Simulation summary

When the decomposition of chemisorbed or physisorbed SiH$_{2}$F to surface-bound SiHF and H on Ni/Si-terminated NiSi(111) is calculated with harmonic transition-state theory on r2SCAN+rVV10//rev-vdW-DF2 (remark: the same calculation in rev-vdW-DF2 missed its lab check on barriers), the base-10 logarithm of the forward reaction rate constant in s⁻¹ at 200 °C is 9.8, the base-10 logarithm of the forward reaction rate constant in s⁻¹ at 300 °C is 10.3, the base-10 logarithm of the forward reaction rate constant in s⁻¹ at 400 °C is 10.6 and the lg(k$_{rev}$/s⁻¹) at 300 °C, site-normalised, unit coverages is 4.9.